Simulation summary

DFT (r2SCAN) gives Sb segregated at the Σ5 (210)[001] symmetric tilt grain boundary in bcc Mo (Mo substitutional site, 0.3 Å off the boundary plane, 1 solute/0.89 nm²) (remark: this method missed its lab check) a segregation energy ΔE_seg from a bulk Mo substitutional site (negative if bound) of -0.68 eV. PBEsol on HSE06 geometries gives an O vacancy with 2 Al in place of 2 Hf beside it (charge +2; 1.2 Å into the monoclinic HfO2 from the interface; nearest its centre are O at 2.2 Å, O at 2.2 Å and O at 2.3 Å) in a stack of m-HfO2(001)/a-SiO2 heterostructure (remark: atoms' shifts narrowly missed their lab check; one small model of the interface; atoms move off their sites) a defect-induced initial-state O 1s binding-energy shift for one atom 2.2 Å from the defect center (lower-valued of 2 site types at that distance) of 0.07 eV, a defect-induced initial-state O 1s binding-energy shift for one atom 2.2 Å from the defect center (higher-valued of 2 site types at that distance) of 0.42 eV, a defect-induced initial-state ΔEB(O 1s) for one atom at a distance of 2.3 Å from the defect center of 0.68 eV, a defect-induced initial-state ΔEB(O 1s) for one atom at a distance of 2.4 Å from the defect center of 0.46 eV, a defect-induced initial-state ΔEB(O 1s) for one atom at a distance of 2.8 Å from the defect center of 2.99 eV and a defect-induced initial-state ΔEB(Si 2p) for one atom at a distance of 2.9 Å from the defect center of 0.46 eV.